{"compound": "HfWSi4", "space_group": "Cmmm", "method": "DFT-r2SCAN", "enthalpy of formation [eV/atom]": -0.25}
{"compound": "Cu₂NiCo₂", "space_group": "No. 44", "method": "MACE-MPA-0 (machine-learned potential)", "remark": "without LO-TO splitting", "maximum zone-center phonon frequency (no LO-TO splitting) [cm^-1]": 250}
{"compound": "LuLaO₃", "space_group": "No. 156", "system": "+0.75% biaxial strain parallel to (0001)", "method": "DFT-PBEsol", "energy relative to the unstrained structure [meV atom⁻¹]": 1.247, "mean in-plane stress (negative in compression) [GPa]": 2.033}
{"compound": "CdTe", "method": "optB86b-vdW", "incompressibility [GPa]": 39, "lab value": "bulk modulus 42 GPa (cubic ZnS type, mean cation polyhedral modulus, equals crystal's by symmetry)"}
{"compound": "SiSn", "space_group": "No. 194", "method": "DFT-r2SCAN", "average DOS within approximately ±0.2 eV of the Fermi level [states/eV per atom]": 0.474, "average vF [10⁵ m/s]": 10.52, "total energy with respect to the P3m1 structure [meV atom⁻¹]": 323.8}
{"compound": "MoWS₄", "system": "isolated sheet", "method": "Stillinger-Weber (force field)", "remark": "without LO-TO splitting", "maximum zone-center phonon frequency (no LO-TO splitting) [cm^-1]": 498}
{"compound": "KTiS2", "space_group": "R-3m", "system": "+1.5% biaxial strain in the (11-20) plane", "method": "DFT-PBE", "V/N [Å3/atom]": 21.6}
{"compound": "HfVRe", "space_group": "Imma", "method": "DFT-PBE", "V/N [Å3/atom]": 16.8}
{"compound": "NbGaSe₄", "space_group": "No. 10", "system": "-0.8% biaxial strain parallel to (100)", "method": "PBE+D3(BJ)", "unit-cell parameter a [Å]": 5.857, "length of lattice vector b [Å]": 3.478, "cell length c [Å]": 6.461, "volumetric mass density [g/cm³]": 6.038, "⟨dNN⟩ [Å]": 2.553, "shortest Ga–neighbor distance in the first coordination shell [Å]": 2.526}
{"compound": "SnSi₁₁", "space_group": "No. 156", "method": "DFT-PBEsol", "V/N [Å3/atom]": 21.0}
{"compound": "rutile-type WO₂", "system": "-2% biaxial strain parallel to (110)", "method": "DFT-PBEsol", "computed band gap [eV]": 0.00}
{"compound": "Zn₂SSe", "space_group": "No. 156", "system": "+2.4% biaxial strain parallel to (0001)", "method": "DFT-PBEsol", "V/N [Å3/atom]": 21.5}
{"compound": "Cd₃Cs₂P₂Se", "space_group": "No. 191", "method": "DFT-PBE", "volumetric mass density [g/cm³]": 2.783, "⟨dNN⟩ [Å]": 3.025, "unit-cell parameter a [Å]": 8.228, "cell length c [Å]": 7.572, "mean bond length between the P site and its 3 nearest neighbours [Å]": 2.375}
{"compound": "Ti₂ZrBa₃Se₉", "space_group": "No. 99", "system": "+1.2% biaxial strain parallel to (100)", "method": "SevenNet-0 (machine-learned potential)", "V/N [Å3/atom]": 28.3}
{"compound": "TiHfSrBaO₆", "space_group": "No. 216", "method": "DFT-PBEsol", "wavenumber of the lowest-lying optical phonon at the Brillouin zone centre (negative if imaginary) [cm^-1]": -67.95, "average high-frequency dielectric constant": 5.386, "direction-averaged n(0)": 2.321, "double refraction (ne − no)": 0.000}
{"compound": "Sb2S3", "system": "sheet, +1.5% biaxial strain in its plane", "method": "optB88-vdW", "CBM depth below vacuum [eV]": 4.54}